DFT results

| formula | symmetry | theory | shear modulus [GPa] | Young's modulus [GPa] |
|---|---|---|---|---|
| Mn2Fe4O3(PO4)3 | C2/c | r²SCAN+U | 54 | 144 |
| NiPtCu | I4mm | r2SCAN | 73 | 196 |
| titanium diantimonide (TiSb2) | No. 140 | r²SCAN+D4 | 57 | 144 |
| Mn2GaGe (manganese gallium germanide) | No. 139 | r2SCAN | 35 | 91 |
| MgAs2O6 | No. 162 | r²SCAN+rVV10 | 95 | 236 |
| intermetallic Co6RhPt | No. 225 | r2SCAN | 103 | 266 |
| intermetallic Sr3NiPd8 | No. 187 | PBEsol | 42 | 112 |
| intermetallic La5Th8PuAm | No. 156 | r2SCAN | 27.2 | 65 |
| Bi2Zn2Mn3In4Te8 | No. 25 | r²SCAN+rVV10 | 15 | 39 |
| L10 MnIr | P4/mmm | r2SCAN | 150.6 | 369 |
| LiBaSr2Sc2GaAs2O5 | No. 67 | r2SCAN | 55 | 135 |
| LiCoN (lithium cobalt nitride) | No. 62 | r2SCAN | 45 | 110 |